Calculated properties

Task: estimate the r²SCAN result for the (001) surface plane of orthorhombic Mg₃Ni₂ (space group #65) (without spin polarization).
Answer: work function 3.29 eV

Task: estimate the r²SCAN result for cubic Fe₇Ni₁₆B₆ (space group #216).
Answer: net magnetic moment 0.85 μB per atom

Q: What does r²SCAN give for monoclinic K₄In₂O₅ (space group #14)?
A: The density is 3.75 g/cm³, the energy above competing phases is 90 meV/atom and the cohesive energy is 3.61 eV/atom.

Task: estimate the DD-RSH-CAM with spin-orbit coupling result for tetragonal CdZnGe₂N₄ (space group #82).
Answer: calculated band gap 2.80 eV

Q: What does r²SCAN+rVV10 give for monoclinic ZrNb₂₁S₃₆F₇ (space group #8) (without spin polarization)?
A: The density is 3.48 g/cm³, the cohesive energy is 5.64 eV/atom and the states at Fermi level is 0.269 per eV per atom.

Task: estimate the r²SCAN result for the (331) surface of cubic BAs (space group F-43m) (remark: may be polar).
Answer: surface energy 1.90 J/m²

Task: estimate the r²SCAN result for cubic ScZrFe₄ (space group #216).
Answer: net magnetic moment 1.16 μB per atom

Q: What does r²SCAN give for rhombohedral Mg₃Sc₂Al₈Te₈S₁₀ (space group #166)?
A: The electronic permittivity by r2SCAN is 6.11.

Task: estimate the r²SCAN result for cubic AgMg₃Te₄ (space group #215).
Answer: net magnetic moment 0.00 μB per atom

Task: estimate the r²SCAN result for the (001) surface plane of tetragonal MoGeSi (space group #129).
Answer: work function 4.57 eV

Task: estimate the r²SCAN+rVV10 result for triclinic Ag₄Hg₃Sn₂Se₉ (space group #1).
Answer: energy of the cheapest swap of two unlike atoms 0.09 eV

Task: estimate the r²SCAN result for TiVO4 (space group P42/m).
Answer: density 3.64 g/cm³, energy above competing phases 78 meV/atom and cohesive energy 6.36 eV/atom

Task: estimate the r²SCAN result for orthorhombic Ti₅ON₄ (space group #71).
Answer: volume 9.5 Å³ per atom

Q: What does r²SCAN give for a neutral missing N atom in rhombohedral Li₂MgHf₂N₄ (space group #166) (N-rich)?
A: The formation energy is 4.36 eV.

Task: estimate the r²SCAN result for monoclinic HfHgAl (space group #10).
Answer: net magnetic moment 0.00 μB per atom

Q: What does r²SCAN give for the (21-30) surface of Ba3Ca4H12BrCl (space group P-6)?
A: The surface energy is 0.46 J/m².